We ran ωB97M-V//ωB97X-D3(BJ) on the gas-phase dissociative ionization e⁻ + BMe2(NSi2H6) → BMe(NSi2H6)⁺ + CH3 + 2 e⁻ (remark: not checked against measurements) and found that its thermochemical threshold energy at 0 K is 9.73 eV.
We ran r2SCAN+rVV10 on the etch step HBr(g) → Br (on 3 Mo) + H (on 3 Mo) (HBr breaking its H-Br bond) on pristine Mo(110) surface (1.12 nm² slab cell) (remark: not checked against measurements; no saddle was found) and found that its activation barrier (from the start of the path) is 0.00 eV.
When LuGa<sub>3</sub> (Pm-3m, cubic) (r2SCAN lattice parameters and atomic positions) is calculated with r2SCAN + Boltzmann transport with a constant relaxation time (remark: this method missed its lab check on Hall coefficients for a constant mean free path), the ordinary weak-field Hall coefficient at 295 K (negative if electron-like) is -2.48 ×10⁻¹⁰ m³/C.
We ran r2SCAN on HSE06 geometries on a Mg monovacancy (V<sub>Mg</sub>) in MgO (charge 0, spin 1, about D4h symmetry, nucleus: Mg with 6 O at 2.04 to 2.14 Å, 2.14 Å from the atom with the most spin, mean of 8 alike) (remark: HSE06, which gave the structure, may spread the hole too far; the isotropic part lacks core polarization) and found that its isotropic ²⁵Mg hyperfine coupling a is 1.15 MHz and its axial ²⁵Mg hyperfine coupling b (A∥ = a + 2b) is -0.05 MHz.
We ran LAK on r2SCAN geometries on an O atom (neighbours Zn at 1.92 Å (which has 4 O), In at 2.16 Å (5 O), In at 2.38 Å (4 O), In at 2.41 Å (6 O); 2.63 Å from the defect) at an O vacancy holding one H (charge 0; as H on metal; the missing O was bonded to 2 In and 2 Zn; nearest metals In at 2.1 Å, Zn at 2.4 Å, In at 2.4 Å, Zn at 2.6 Å and Ga at 4.1 Å) in InGaZnO<sub>4</sub> (amorphous, low density, 5.24 g/cm³) (remark: not checked against measurements; a learned potential made the glass; this form is never the stable one in HSE06) and found that its isotropic ¹⁷O hyperfine coupling is -53.2 MHz, its principal ¹⁷O hyperfine value (smallest in size) is -42.5 MHz, its principal ¹⁷O hyperfine value (middle in size) is -42.7 MHz and its principal ¹⁷O hyperfine value (largest in size) is -74.4 MHz.
When the etch step (*Si)3SiF + CF2(g) → (*Si)2SiF-CF2-*Si (CF2 inserting into the Si-Si back bond) on Si(111):F with one F per top Si (1.15 nm² slab cell) is calculated with r2SCAN+rVV10, the Si-C distance at the transition state (a bond that the reaction forms, shorter of two) is 2.05 Å, the Si-C distance at the transition state (a bond that the reaction forms, longer of two) is 3.12 Å, the Si-Si distance at the transition state (a bond that the reaction breaks) is 2.42 Å and the lower bound on the transition state's imaginary frequency is 29 cm-1.
When CH<sub>3</sub>OH* dissociation to CH<sub>2</sub>OH* + H* at the (10-11) surface of ruthenium is calculated with RPBE//rev-vdW-DF2, the activation barrier from the adsorbed reactant is 0.74 eV and the energy of the transition state relative to the gas-phase reactant is 0.51 eV.
We ran ωB97M-V//r2SCAN+rVV10 on Si(OEt)4 adsorbed on fluorinated monoclinic HfO2(001), with 7.6 bridging F per nm² (adsorbed without dissociation, 0.95/nm²) (remark: not checked against measurements; one of several forms of this termination; the surface is metastable, as it has a lower form; at best metastable, as a reacted form is lower in r2SCAN+rVV10) and found that its adsorption energy (negative if bound) is -2.18 eV.
We ran DFT-r2SCAN on a Ga atom (with a share of the trapped electrons; neighbours O at 1.91, 1.98, 1.98 and 2.03 Å; nearest metal In at 2.83 Å; 3.22 Å from the defect) at interstitial H (charge -1; as a hydroxyl; nearest metals Ga at 2.5 Å, Ga at 2.6 Å, Ga at 2.6 Å, In at 2.9 Å and In at 2.9 Å) in a-In–Ga–Zn–O with cation ratio In:Ga:Zn = 2:3:1 (remark: such values missed their lab check; a learned potential made the glass; it may ionize in a larger cell; metals trap two of the electrons, and in HSE06 such forms are almost never as stable as charge +1) and found that its quadrupole coupling C_Q of ⁷¹Ga is 13.7 MHz and its field-gradient asymmetry η is 0.74.
When an O atom (neighbours Ga at 1.91 Å (which has 4 O), Zn at 1.99 Å (5 O), Ga at 2.02 Å (5 O), Zn at 2.14 Å (4 O); 2.33 Å from the defect) at an O vacancy holding two H (charge +1; as two H on metals; the missing O was bonded to 3 Ga and 1 Zn; nearest metals Ga at 1.8 Å, Ga at 2.0 Å, Ga at 2.4 Å, Zn at 2.5 Å and Ga at 3.5 Å) in a-In–Ga–Zn–O with cation ratio In:Ga:Zn = 1:4:1 is calculated with LAK on r2SCAN geometries (remark: a learned potential made the glass; the structure isn't a minimum in HSE06; this form is never the stable one in HSE06), the net s spin on the atom (in its PAW sphere) is 0.006 electrons and the net p spin on the atom (in its PAW sphere) is 0.107 electrons.
We ran PBE0-D3(BJ)//ωB97X-D3(BJ) on gas-phase dissociative electron capture by [HfF<sub>4</sub>(py)] producing [HfF<sub>4</sub>]⁻ and neutral pyridine (py: pyridine) (remark: not checked against measurements) and found that its thermochemical threshold energy at 0 K is 0.66 eV.
When the reaction S-H* + SiMe3(NMe2) → S-SiMe3* + HNMe2 (first ligand exchange) on zinc-blende ZnS(110), with one H2S for each top Zn, a third of them split into SH and H (in-plane supercell area 1.22 nm²) is calculated with r2SCAN+rVV10 (remark: this method missed its lab check on barriers; a barrierless path may exist; a higher saddle may lie on the way; a lower path may exist; the reference surface relaxed to a lower form; the saddle covers only a later part of the step), the activation barrier (from the start of the path) is 2.86 eV, the transition-state energy (relative to the separated reactants) is 1.89 eV, the reverse barrier (from the adsorbed products) is 1.01 eV and the overall barrier (largest rise from any state to a later one, desorption included) is 2.86 eV.
We ran B3LYP-D4/C-PCM on the second transition state for Si–O bond cleavage in SiF<sub>3</sub>-OSi(OH)<sub>2</sub>F (SiO<sub>2</sub> cluster model) by HF in aqueous solution (3 further explicit waters, etchant at 1 mol/L, associative path; at this point: Si-O forms and H transfer) and found that its Si-O distance (bond to the leaving group) is 1.719 Å, its magnitude of the imaginary frequency is 348 cm-1, its Si-O distance (forming bond) is 2.149 Å and its angle between the forming bond and the bond to the leaving group is 84 degrees.
When the gas-phase dissociation HfCl(OH) → Hf(OH) + Cl is calculated with CCSD(T)//ωB97X-D3(BJ) (remark: not checked against measurements; the spin-orbit correction may lower a closed shell slightly too much), the bond dissociation energy at 0 K is 5.19 eV.
When WNiP<sub>2</sub> (P6<sub>3</sub>/mmc, hexagonal) (r2SCAN lattice parameters and atomic positions) is calculated with r2SCAN + SOC, the product ρλ of resistivity and mean free path (constant mean free path, along a) is 21.9 ×10⁻¹⁶ Ω m², the product ρλ of resistivity and mean free path (constant mean free path, along c) is 21.9 ×10⁻¹⁶ Ω m² and the product ρλ of resistivity and mean free path (constant mean free path, from the conductivity's mean over directions) is 21.9 ×10⁻¹⁶ Ω m².
We ran PBEsol on rescaled r2SCAN geometries on an unsupported Ø 1.06 nm nanowire with [010] axial orientation, made of RhSi (Pnma, orthorhombic) (Rh<sub>10</sub>Si<sub>10</sub> per period, 20 atoms in total) (remark: not checked against measurements; partly reconstructed from the ideal cut) and found that its excess energy over the bulk crystal (0 K) is 0.797 eV/atom and its excess energy per nominal surface area (0 K) is 2.50 J/m².
We ran DFT-PBEsol on rock-salt LuTe (Fm-3m) (r2SCAN structure) (remark: without dispersion, so weakly bound layers or chains may lie too far apart; the lattice has imaginary phonons at 295 K in one or more functionals) and found that its mean Fermi velocity is 8.28 ×10⁵ m/s.
When intact adsorbed HCOOH on amorphous SiO2 with 4.1 OH per nm² (coverage 0.69 per nm²) is calculated with r2SCAN on r2SCAN+rVV10 geometries (remark: one small patch, and a learned potential made the glass; the surface is metastable, as it has a lower form), the shift of the vacuum level by the adsorbate (relative to the adsorbate-free surface) is 0.22 eV.
When C on Al's site in ScAl7N8 (Cm) (an ordered alloy, on the 2a site with 4 N neighbours at a mean 1.91 Å) is calculated with DFT-r2SCAN (remark: this charge state isn't settled), the Bader charge of the C atom (defect charge -3) is -0.45 e.
We ran rev-vdW-DF2 on AlH(CH<sub>2</sub>CHCH<sub>2</sub>)* → AlH* + CH<sub>2</sub>CHCH<sub>2</sub>* on Al/Co-terminated CoAl(110) (remark: this method puts whole depositions too far uphill) and found that its reaction energy (each species adsorbed separately) is -0.11 eV.
We ran r2SCAN + dilute-defect thermodynamics with r2SCAN vibrations on Mo on Si's site in Mo5Si3 (I4/mcm) (site of multiplicity 8 and symmetry m.2m) (remark: not checked against measurements) and found that its log10 of the equilibrium concentration per lattice site at 400 °C (stoichiometric crystal) is -9.0, its log10 of the equilibrium concentration per lattice site at 400 °C (0.2 at.% excess Mo) is -2.7 and its log10 of the equilibrium concentration per lattice site at 400 °C (0.2 at.% excess Si) is -16.2.
When a Sc monovacancy neighboring substitutional N on the O site (V<sub>Sc</sub>–N<sub>O</sub>) in cubic Sc<sub>2</sub>O<sub>3</sub> (Ia-3, cubic) (charge +2, C1 symmetry, local vibrational mode: the highest of 3) is calculated with PBEsol at r2SCAN's lattice (remark: its lab check passed, but had no case like this), the harmonic wavenumber is 1302 cm-1.
When gaseous Ir(Me-amd)(C2H4)⁺ (doublet, cation of: (N,N'-dimethylacetamidinato)(ethylene)iridium) is calculated with ωB97X-D3(BJ), the shortest Ir-N distance (center to ligand) is 1.874 Å, the longest Ir-N distance (center to ligand) is 2.089 Å, the Ir-C distance (center to ligand) is 2.124 Å, the smallest C2H4-Ir-N angle is 109 degrees, the largest C2H4-Ir-N angle is 174 degrees and the N-Ir-N angle is 65 degrees.
When Nb (r2SCAN lattice parameters and atomic positions) is calculated with r2SCAN + Boltzmann transport with a constant relaxation time (remark: this method missed its lab check on Hall coefficients for a constant mean free path), the ordinary weak-field Hall coefficient at 295 K (negative if electron-like) is 0.791 ×10⁻¹⁰ m³/C.